Simulation summary

## LaScO3 [#194], (10-10) surface plane, 6.5 Å film
MACE-MPA-0 (machine-learned potential) results
surface energy: 0.6 J/m²

## Sb2Te3 [#71], (010) surface plane, 9.4 Å film
PBE+D3(BJ) results
remark: doubtful: it includes the strain energy of another functional's geometry
surface energy: 0.5 J/m²

## Zr2AlN MAX phase, (10-10) surface plane, 5.6 Å film
PET-OMAD-S (machine-learned potential) results
surface energy: 2.0 J/m²

## ordered Ge0.5Si0.5O2 [#65], (100) surface plane, 9.2 Å film
MACE-MPA-0 (machine-learned potential) results
surface energy: 1.2 J/m²

## Nb [Im-3m], (111) surface, 5.6 Å film
rev-vdW-DF2 results
remark: doubtful: it includes the strain energy of another functional's geometry
surface energy: 2.6 J/m²
experimental value: Nb (Im-3m): mean surface energy = 2.1 J/m² (high temperature, printed temperature unit doubtful)

## TiAl [#129], (100) surface plane, 5.6 Å film
PET-OMat-S (machine-learned potential) results
surface energy: 1.4 J/m²

## ScAlN2 [R-3m], (11-20) surface, 7.6 Å film
DFT-LDA results
remark: doubtful: it includes the strain energy of another functional's geometry
surface energy: 3.1 J/m²

## cubic SrSi2, (001) surface plane, 6.5 Å film
optB86b-vdW results
remark: doubtful: it includes the strain energy of another functional's geometry
surface energy: 1.0 J/m²

## SrAgAs [#194], (11-20) surface plane, 6.7 Å film
r2SCAN meta-GGA results
surface energy: 0.9 J/m²

## C54 TiSi2, (100) surface plane, 7.2 Å film
PET-OMat-S (machine-learned potential) results
surface energy: 2.0 J/m²

## alumotantite (AlTaO4), (010) surface plane, 11.3 Å film
r2SCAN meta-GGA results
surface energy: 1.4 J/m²

## HfZrO4 [I41/a], (110) surface, 7.1 Å film
GGA-PBEsol results
surface energy: 1.1 J/m²

## Mn3Sn [#194], (0001) surface plane, 4.2 Å film
GGA-PBE results
remark: doubtful: it includes the strain energy of another functional's geometry
surface energy: 1.2 J/m²

## Zr2Fe [#140], (101) surface plane, 4.2 Å film
DFT-LDA results
remark: doubtful: it includes the strain energy of another functional's geometry
surface energy: 1.9 J/m²

## wurtzite ZnO [P63mc], (10-10) surface, 5.6 Å film
GGA-PBEsol results
surface energy: 0.9 J/m²

## orthorhombic TiNiSi, (100) surface plane, 6.1 Å film
PET-OMat-S (machine-learned potential) results
surface energy: 2.5 J/m²

## ordered GaP0.5As0.5 [#156], (11-20) surface plane, 5.9 Å film
PET-MAD-S 1.6+D3(BJ) (machine-learned potential) results
surface energy: 0.9 J/m²

## MoSiC2 [#156], (11-20) surface plane, 4.7 Å film
PET-MAD-S 1.6 (machine-learned potential) results
surface energy: 2.0 J/m²

## fcc Ti, (110) surface plane, 5.7 Å film
PW91 results
remark: doubtful: it includes the strain energy of another functional's geometry
surface energy: 1.9 J/m²
experimental value: Ti (phase not stated): mean surface energy = 1.7 J/m² (high temperature, printed temperature unit doubtful)

## TiIrO4 [#65], (010) surface plane, 13.0 Å film
GGA-PBE results
surface energy: 0.8 J/m²

## TaW [#65], (100) surface plane, 4.8 Å film
EAM (force field) results
surface energy: 2.7 J/m²

## NiAg3 [#123], (110) surface plane, 8.0 Å film
DFT-LDA results
remark: doubtful: it includes the strain energy of another functional's geometry
surface energy: 1.5 J/m²

## rock-salt AgCl [#225], (001) surface plane, 10.9 Å film
PW91 results
remark: doubtful: it includes the strain energy of another functional's geometry
surface energy: 0.1 J/m²

## ZrWSi [#46], (010) surface plane, 9.4 Å film
GGA-PBEsol results
surface energy: 2.9 J/m²

## MnFe2Co [#156], (11-20) surface plane, 6.1 Å film
GGA-PBE results
remark: doubtful: it includes the strain energy of another functional's geometry
surface energy: 4.0 J/m²

## body-centered cubic Mo, (110) surface plane, 4.5 Å film
r2SCAN+D3(BJ)-ATM+SOC results
surface energy: 3.2 J/m²
experimental value: Mo (Im-3m): mean surface energy = 1.96 J/m² (solid at melting point)

## TiMoC2 [#166], (10-10) surface plane, 4.4 Å film
GGA-PBE results
surface energy: 3.3 J/m²

## TiSi [#65], (100) surface plane, 7.2 Å film
rVV10 results
remark: doubtful: it includes the strain energy of another functional's geometry
surface energy: 1.7 J/m²

## InCu3O2 [#166], (0001) surface plane, 6.5 Å film
DFT-LDA results
remark: doubtful: it includes the strain energy of another functional's geometry
surface energy: 0.2 J/m²

## Ta2O5 [#59], (010) surface plane, 19.5 Å film
GGA-PBEsol results
surface energy: 0.7 J/m²

## CdSnPAs [#160], (11-20) surface plane, 4.2 Å film
GGA-PBEsol results
surface energy: 0.4 J/m²

## BaSrHf2O6 [I-42m], (100) surface, 11.6 Å film
GGA-PBEsol results
surface energy: 1.3 J/m²